1. amorphous WO3 with 4.1 OH per nm² (a model of tungsten's native oxide), reaction O-H* + HfCl4 → O-HfCl3* + HCl at a full inhibitor layer of 3-hexyne (bound by hexyne + H* → C6H11*; 2.7 per nm²), less one molecule per cell,, 1.46 nm² cell: r2SCAN+rVV10 (remark: not checked against measurements; one patch of a glass that a learned potential made) apparent barrier (transition state vs. separated reactants) -0.39 eV, energy barrier with respect to the adsorbed state 0.64 eV, increase in TS energy caused by the inhibitor, relative to the uninhibited surface, each at its best site 0.44 eV, overall energy change of reaction from isolated reactants to isolated products -0.01 eV